Simulation summary

When As4PdPt3Sr2 (P-4m2) is calculated with DFT (r2SCAN), the resistivity times mean free path along worst axis is 45.5 ×10⁻¹⁶ Ω m².

When As3InSr3 (Cmce) is calculated with r²SCAN+rVV10, the volume is 30 Å³ per atom.

When Fe2Ni5Al (I4/mmm) is calculated with DFT (r2SCAN), the states at the Fermi level per eV per atom of its element (Fe 3d) is 0.52, the states at the Fermi level per eV per atom of its element (Ni 3d) is 0.59 and the states at the Fermi level per eV per atom of its element (Al 3p) is 0.24.

When ScZn5 (P6/mmm) is calculated with DFT (r2SCAN), the energy of formation is -0.3 eV per atom.

When BiF8MoNa2 (P2/m) is calculated with r²SCAN+U, the mean electron mass is 0.87 electron masses.

When PPdSr (P63/mmc) is calculated with DFT (r2SCAN), the bulk modulus is 81 GPa.

We ran r²SCAN+U+rVV10 on F8RbSn2V (P-1) and found that its nearest neighbours (V–F) is 1.91 Å, its nearest neighbours (Sn–F) is 2.18 Å and its nearest neighbours (Rb–F) is 2.83 Å.

When vaterite-type BErO3 (C2/c) is calculated with DFT (r2SCAN), the nearest neighbours (B–O) is 1.44 Å and the nearest neighbours (Er–O) is 2.21 Å.

When Au4Ga3ScSr2 (P-4m2) is calculated with DFT (r2SCAN), the colour CIELAB (L*) is 82, the colour CIELAB (a*) is 2, the colour CIELAB (b*) is -1 and the colour CIELAB (C*) is 2.

We ran r²SCAN+rVV10 on CeP2Rb3S8 (P21) and found that its other spins edge below the valence band top is 1.00 eV and its other spins edge above the conduction band bottom is 0.37 eV.

We ran DFT (r2SCAN) on CsNaO4Se (P63) and found that its hole mass (along c) is 7.0 m_e.

When CaLaPd10 (Pmmm) is calculated with DFT (r2SCAN), the mean Bader charge (Ca) is 1.48 e, the mean Bader charge (La) is 1.71 e and the mean Bader charge (Pd) is -0.32 e.

When Li6Ni2O7 (P-1) is calculated with r²SCAN+U shifted to the HSE06 gap, the calculated onset above band gap is 0.06 eV, the onset of direct absorption at 10 per μm is 2.19 eV, the direct absorption at 589 nm is 1.6 per μm and the efficiency of an ideal solar cell 0.5 μm thick by direct absorption is 19.9 %.

We ran DFT (r2SCAN) on marcasite-type RuP2 (Pnnm) and found that its electron density of states mass is 1.3 m_e, its effective density of conduction states at 300 K is 3.7e+19 per cm³, its distance to the next conduction band is 0.26 eV, its hole mass is 0.35 m_e, its hole density of states mass is 1.0 m_e and its effective density of valence states at 300 K is 2.6e+19 per cm³.

When Na3NpSe6Y2 (C2/m) is calculated with r²SCAN+rVV10 shifted to the HSE06 gap, the calculated onset above band gap is 0.20 eV, the onset of direct absorption at 10 per μm is 2.63 eV, the direct absorption at 589 nm is 0.00 per μm and the efficiency of an ideal solar cell 0.5 μm thick by direct absorption is 16.6 %.

We ran hybrid DFT (HSE06) on Li2Ba2SbAs (P-6m2) and found that its calculated least direct gap is 1.42 eV, its calculated band gap with spin-orbit coupling is 1.16 eV and its calculated least direct gap with spin-orbit coupling is 1.24 eV.